Computed values

* Ti$_2$AgO [P$\bar{3}$m1]: DFT (r2SCAN) magnetic moment per atom 0.0 Bohr magnetons per atom
* Y$_3$BiO$_7$ [P$\bar{1}$]: DFT (r2SCAN) energy to create one oxygen vacancy on a crystal facet 0.75 eV
* GaCrO$_4$(111) slab [Cmcm]: DFT (r2SCAN) specific surface energy 0.4 J m⁻²
* MgTi$_3$CN$_3$ [Pm$\bar{3}$m]: DFT (r2SCAN) bulk modulus B 263 GPa
* ordered In$_{0.5}$Ga$_{0.5}$S [R3m]: hybrid DFT (HSE06) theoretical E$_{gap}$ 1.9 eV
* Si$_{19}$C$_{20}$ [P31m]: DFT (r2SCAN) average volume per atom 10 A^3/atom
* VMo$_2$CrAl$_6$Si$_2$ [P1]: DFT (r2SCAN) formation energy from the elements -0.3 eV/atom
* NbS$_2$ [I4/mcm]: DFT (r2SCAN) bulk modulus B 26 GPa [experiment: NbS2 (phase not stated): bulk modulus = 57 GPa]
* Hf$_4$Zr$_9$N$_{14}$ [P$\bar{3}$m1]: DFT (r2SCAN) average volume per atom 12 A^3/atom
* Mg23ZnSb4As4N8 [Pmm2]: DFT (r2SCAN) average volume per atom 16 A^3/atom
* Li$_2$AgSb [Cmcm], neutral silver vacancy, Ag-rich: r2SCAN+rVV10 E$_f$ 0.6 eV
* ordered W$_{0.8}$Mo$_{0.2}$(118) slab [I4/mmm]: DFT (r2SCAN) vacuum work function 4.1 eV